Computed values

The reaction N-Ta(NtBu)(NEt2)2* + NH2 → N-Ta(NtBu)(NEt2)(NEtCHMe)* + NH3 (hydrogen abstraction by a radical; following N-H* + Ta(NtBu)(NEt2)3 → N-Ta(NtBu)(NEt2)2* + HNEt2; the grafted Ta is bonded to one N of the surface) on θ-TaN(0001), with a full layer of NH in the places of the next N (0.89 nm² cell) was studied in rev-vdW-DF2//r2SCAN+rVV10 (remark: not checked against measurements; a structure isn't fully relaxed; its electronic state is in doubt), where its ΔETS with reactants at infinite separation as reference equals -0.36 eV.
Within rev-vdW-DF2 on r2SCAN+rVV10 geometries, the reaction Si-O + H2S → Si-SH + H-O of one molecule with one Si-O bond in borophosphosilicate glass with three B and two P to 14 Si (modelled as Si28B6P4O75) (lowest found in a search over such bonds) (remark: barely checked against measurements; the glass is a bond-switching model; probably about 0.2 eV too low, to judge by coupled cluster on molecules; includes a lasting rearrangement of the glass) is found to have a TS energy (relative to the isolated molecule and bare glass) of 0.88 eV.
Within r2SCAN+rVV10, the reaction Ge-Se + HF → Ge-F + H-Se of one molecule with one Ge-Se bond in vitreous GeSe2 (at one 2.37 Å bond picked as typical, with the attacked Ge bonded to 4 Se, and the leaving Se to 2 Ge at an angle of 98° to the bond) (remark: barely checked against measurements; a learned potential made the glass; probably about 0.2 eV too low, to judge by coupled cluster on molecules; the highest of 2 saddles) is found to have a TS energy (relative to the isolated molecule and bare glass) of 0.96 eV and an activation barrier ΔE‡ referenced to the molecule's most stable precursor state at the bond of 1.40 eV.
The reaction Si-Si + H2S → Si-SH + H-Si of one molecule with one Si-Si bond in a-SiC:H (42 at.% H, Si40C44H60) (at one 2.21 Å bond picked for a low transition state, with the attacked Si bonded to 1 H, 2 C and 1 Si, and the leaving Si to 3 C and 1 Si at angles of 88°, 100° and 115° to the bond) was studied in r2SCAN+rVV10 (remark: barely checked against measurements; the glass is a bond-switching model; other bonds change too; probably about 0.2 eV too low, to judge by coupled cluster on molecules; the attacked bond doesn't fully break), where its TS energy (relative to the isolated molecule and bare glass) equals 1.13 eV and its activation barrier ΔE‡ referenced to the molecule's most stable precursor state at the bond equals 1.08 eV.
Within r2SCAN+rVV10, the reaction Si-O + H2S → Si-SH + H-O of one molecule with one Si-O bond in porous organosilicate glass (SiCOH) with a CH3:Si ratio of 2:3 (Si27C18O45H54 model) (at one 1.61 Å bond picked as typical, with the attacked Si bonded to 4 O, and the leaving O to 2 Si at an angle of 149° to the bond) (remark: barely checked against measurements; the glass is a bond-switching model; probably about 0.2 eV too low, to judge by coupled cluster on molecules) is found to have a TS energy (relative to the isolated molecule and bare glass) of 1.85 eV and an activation barrier ΔE‡ referenced to the molecule's most stable precursor state at the bond of 2.26 eV.
The reaction Zn-O + NH3 → Zn-NH2 + H-O of one molecule with one Zn-O bond in vitreous InGaZnO4 (lowest found in a search over such bonds) was studied in PBE0-D3(BJ) on r2SCAN+rVV10 geometries (remark: barely checked against measurements; a learned potential made the glass; probably about 0.2 eV too low, to judge by coupled cluster on molecules; the search is unsure in glasses with a metal; the molecule may have easier ways to react; the attacked bond doesn't fully break; includes a lasting rearrangement of the glass; a higher saddle may lie on the way), where its TS energy (relative to the isolated molecule and bare glass) equals -0.02 eV.
Within PBE0-D3(BJ) on r2SCAN+rVV10 geometries, the reaction Si-Si + NH3 → Si-NH2 + H-Si of one molecule with one Si-Si bond in silicon-rich amorphous SiN:H containing 13 at.% hydrogen (modeled as Si52N56H16) (at one 2.6 Å bond picked for a low transition state, with the attacked Si bonded to 2 N and 2 Si, and the leaving Si to 1 N and 3 Si at angles of 109°, 112° and 126° to the bond) (remark: barely checked against measurements; the glass is a bond-switching model; probably about 0.2 eV too low, to judge by coupled cluster on molecules; a higher saddle may lie on the way) is found to have a TS energy (relative to the isolated molecule and bare glass) of 0.35 eV and an activation barrier ΔE‡ referenced to the molecule's most stable precursor state at the bond of 1.01 eV.
The reaction S-S + HBr → S-Br + H-S of one molecule with one S-S bond in vitreous GeS2 (at one 2.06 Å bond picked for a low product, with the attacked S bonded to 1 S and 1 Ge, and the leaving S to 1 S and 1 Ge at an angle of 114° to the bond) was studied in rev-vdW-DF2 on r2SCAN+rVV10 geometries (remark: barely checked against measurements; a learned potential made the glass; probably about 0.2 eV too low, to judge by coupled cluster on molecules), where its TS energy (relative to the isolated molecule and bare glass) equals 1.09 eV and its activation barrier ΔE‡ referenced to the molecule's most stable precursor state at the bond equals 1.61 eV.
The reaction Si-O + CH3OH → Si-OCH3 + H-O of one molecule with one Si-O bond in amorphous Si2N2O (at one 1.63 Å bond picked for a low transition state and for a low product, with the attacked Si bonded to 3 O and 1 N, and the leaving O to 2 Si at an angle of 120° to the bond) was studied in r2SCAN+rVV10 (remark: barely checked against measurements; a learned potential made the glass; probably about 0.2 eV too low, to judge by coupled cluster on molecules; the attacked bond doesn't fully break), where its TS energy (relative to the isolated molecule and bare glass) equals 0.32 eV and its activation barrier ΔE‡ referenced to the molecule's most stable precursor state at the bond equals 1.03 eV.
The reaction Si-O + H2 → Si-H + H-O of one molecule with one Si-O bond in densified amorphous SiO2 (mean over 3 typical bonds) was studied in rev-vdW-DF2 on r2SCAN+rVV10 geometries (remark: barely checked against measurements; the glass is a bond-switching model; probably about 0.2 eV too low, to judge by coupled cluster on molecules; at some sites a higher saddle may lie on the way), where its TS energy (relative to the isolated molecule and bare glass) equals 2.67 eV and its activation barrier ΔE‡ referenced to the molecule's most stable precursor state at the bond equals 2.49 eV.
The reaction Sr-O + H2 → Sr-H + H-O of one molecule with one Sr-O bond in vitreous SrTiO3 (at one 2.55 Å bond picked for a low transition state, with the attacked Sr bonded to 8 O, and the leaving O to 2 Ti and 2 Sr at angles of 99°, 118° and 155° to the bond) was studied in PBE0-D3(BJ) on r2SCAN+rVV10 geometries (remark: barely checked against measurements; a learned potential made the glass; other bonds change too; probably about 0.2 eV too low, to judge by coupled cluster on molecules; the search is unsure in glasses with a metal; reducing the cations instead may be far more favourable; the attacked bond doesn't fully break), where its TS energy (relative to the isolated molecule and bare glass) equals 0.34 eV and its activation barrier ΔE‡ referenced to the molecule's most stable precursor state at the bond equals 0.15 eV.
Within r2SCAN+rVV10, the reaction Si-H + HBr → Si-Br + H2 of one molecule with one Si-H bond in hydrogenated amorphous silicon, with 10% H (modelled as H12Si108) (lowest found in a search over such bonds) (remark: barely checked against measurements; a learned potential made the glass; some cells of the glass have a lower form; probably about 0.2 eV too low, to judge by coupled cluster on molecules; the molecule may have easier ways to react; a higher saddle may lie on the way) is found to have a TS energy (relative to the isolated molecule and bare glass) of 0.06 eV.